Computed values

| crystal | space group | case | theory | remark | result |
|---|---|---|---|---|---|
| hexagonal vanadium disilicide | - | (11-20)-plane biaxial strain: +2%, cell clamped out of plane | HSE06 hybrid DFT | - | minimum optical phonon frequency ω_min at the Γ point (imaginary modes negative) 167.2 1/cm |
| Sr2ZnO2Br2 | C2/m, #12 | - | r2SCAN meta-GGA | - | minimum optical phonon frequency ω_min at the Γ point (imaginary modes negative) 61.14 1/cm; mean high-frequency relative permittivity 3.500; zero-frequency electronic refractive index (directional average) 1.871 |
| Ca3NSb | P6_3/mmc, #194 | - | HSE06 hybrid DFT | - | minimum optical phonon frequency ω_min at the Γ point (imaginary modes negative) 55.84 1/cm |
| TiMoCN | R-3m, #166 | - | DFT (PBEsol) | - | minimum optical phonon frequency ω_min at the Γ point (imaginary modes negative) 72.92 1/cm |
| LiNi2P2 | I4/mmm, #139 | (001) biaxial strain, ε = +3% | PET-OMat-S (machine-learned potential) | - | minimum optical phonon frequency ω_min at the Γ point (imaginary modes negative) 124.8 1/cm |
| tin monoxide | Pmn2_1, #31 | +3.6% shear, axes [100] and [001] | r²SCAN+rVV10 | - | minimum optical phonon frequency ω_min at the Γ point (imaginary modes negative) 102.8 1/cm |
| CaHfSb | P4/nmm, #129 | - | DFT (PBEsol) | - | minimum optical phonon frequency ω_min at the Γ point (imaginary modes negative) 90.52 1/cm; phonon resistivity ρ_ph perpendicular to c at T = 300 K 16.61 μΩ cm; e-ph resistivity at 300 K (I ∥ c) 189.7 μΩ cm; electron-phonon coupling parameter 0.176; electron mean free path at 300 K 16.33 nm |
| KLi2P | R-3m, #166 | - | DFT (PBEsol) | - | minimum optical phonon frequency ω_min at the Γ point (imaginary modes negative) 73.98 1/cm |
| ScAlN2 | P4/mmm, #123 | (001) biaxial strain, ε = +1.6% | PET-MAD-S 1.6 (machine-learned potential) | - | minimum optical phonon frequency ω_min at the Γ point (imaginary modes negative) 79.41 1/cm |
| SrCd2Bi2 | P-3m1 | - | HSE06 hybrid DFT | - | minimum optical phonon frequency ω_min at the Γ point (imaginary modes negative) 35.92 1/cm |
| Cd2Ge2AsP3 | C2 | +2% uniaxial strain along [100], other dimensions held | DFT (PBEsol) | - | minimum optical phonon frequency ω_min at the Γ point (imaginary modes negative) 56.45 1/cm |
| chromium disilicide | Fddd, #70 | (001)-plane biaxial strain: +3%, cell clamped out of plane | GAM | - | minimum optical phonon frequency ω_min at the Γ point (imaginary modes negative) 195.4 1/cm |
| MgCd4ZnSe6 | P3m1, #156 | - | r2SCAN meta-GGA | - | minimum optical phonon frequency ω_min at the Γ point (imaginary modes negative) 23.06 1/cm; directionally averaged lattice thermal conductivity κ_L at 300 K 4.643 W/m-K; κ_ph(300 K) perpendicular to the c axis 5.037 W/m-K; average lattice thermal conductivity of the isotopically pure crystal at 300 K 4.750 W/m-K |
| IrRhCdGa | F-43m, #216 | - | PET-OMAD-S (machine-learned potential) | - | minimum optical phonon frequency ω_min at the Γ point (imaginary modes negative) 144.0 1/cm |
| LaCu2BiO2S2 | P4mm | on the lattice of LaCu2BiO2Se2 | SevenNet-l3i5 (machine-learned potential) | - | minimum optical phonon frequency ω_min at the Γ point (imaginary modes negative) -31.78 1/cm |
| hexagonal tungsten mononitride | P-6m2, #187 | +5.4% shear, axes [1-100] and [11-20] | optB86b-vdW | - | minimum optical phonon frequency ω_min at the Γ point (imaginary modes negative) 438.6 1/cm |
| FrLiHgS2 | I-4m2, #119 | +1.5% shear, axes [110] and [001] | r2SCAN meta-GGA | - | minimum optical phonon frequency ω_min at the Γ point (imaginary modes negative) 38.92 1/cm; mean high-frequency relative permittivity 5.160; zero-frequency electronic refractive index (directional average) 2.272 |
| InAlBi2 | R3m, #160 | at the lattice parameters of InAlSb2 | r2SCAN meta-GGA | - | minimum optical phonon frequency ω_min at the Γ point (imaginary modes negative) 14.29 1/cm |
| Cs2SrH4 | I4/mmm | on the lattice of Cs2CaH4 | r2SCAN meta-GGA | - | minimum optical phonon frequency ω_min at the Γ point (imaginary modes negative) 47.82 1/cm; mean high-frequency relative permittivity 3.100; zero-frequency electronic refractive index (directional average) 1.761; birefringence (n_e − n_o) 0.004 |
| Mo2SSe2Te | R3m, #160 | (0001)-plane biaxial strain: +2.4%, cell clamped out of plane | r²SCAN+D3(BJ) | - | minimum optical phonon frequency ω_min at the Γ point (imaginary modes negative) 25.01 1/cm |
| Pb3CdSe4 | R-3m, #166 | - | r2SCAN meta-GGA | - | minimum optical phonon frequency ω_min at the Γ point (imaginary modes negative) 37.76 1/cm |
| WPd3 | I4/mmm | at 10 GPa | DFT (PBEsol) | - | minimum optical phonon frequency ω_min at the Γ point (imaginary modes negative) 138.5 1/cm |
| MgSc2Hf | P4/mmm, #123 | - | DFT (PBEsol) | - | minimum optical phonon frequency ω_min at the Γ point (imaginary modes negative) 131.7 1/cm; phonon resistivity ρ_ph perpendicular to c at T = 300 K 44.05 μΩ cm; e-ph resistivity at 300 K (I ∥ c) 125.9 μΩ cm; electron-phonon coupling parameter 0.542; electron mean free path at 300 K 4.433 nm |
| Ir2AuZn3 | P4/mmm, #123 | - | HSE06 hybrid DFT | - | minimum optical phonon frequency ω_min at the Γ point (imaginary modes negative) 77.69 1/cm |
| Ga4C2SSe | I-4, #82 | - | DFT (PBEsol) | - | minimum optical phonon frequency ω_min at the Γ point (imaginary modes negative) 102.8 1/cm; mean high-frequency relative permittivity 8.544; zero-frequency electronic refractive index (directional average) 2.923 |
| PdNiBi | P-62m, #189 | - | DFT (PBEsol) | - | minimum optical phonon frequency ω_min at the Γ point (imaginary modes negative) 24.91 1/cm |
| Ga2Al2PSb2As | C2, #5 | - | DFT (PBEsol) | - | minimum optical phonon frequency ω_min at the Γ point (imaginary modes negative) 68.21 1/cm |
| Al3P2As | C222, #21 | - | GFN1-xTB (tight binding) | - | minimum optical phonon frequency ω_min at the Γ point (imaginary modes negative) 84.27 1/cm |
| Zr3TaC | Pm-3m, #221 | - | SevenNet-l3i5 (machine-learned potential) | - | minimum optical phonon frequency ω_min at the Γ point (imaginary modes negative) 70.12 1/cm |
| SrCaSc4O8 | F-43m, #216 | (110) biaxial strain, ε = +2.25% | HSE06 hybrid DFT | - | minimum optical phonon frequency ω_min at the Γ point (imaginary modes negative) 150.2 1/cm |
| Ca2Ag6AlGa3 | P-6m2, #187 | - | r2SCAN meta-GGA | - | minimum optical phonon frequency ω_min at the Γ point (imaginary modes negative) 43.33 1/cm |
| MgTi2Rh | P4mm, #99 | P = 6 GPa | CHGNet 0.3.0 (machine-learned potential) | doubtful: it relaxed to a cell whose proportions differ from the given one's by over 8% | minimum optical phonon frequency ω_min at the Γ point (imaginary modes negative) 108.3 1/cm |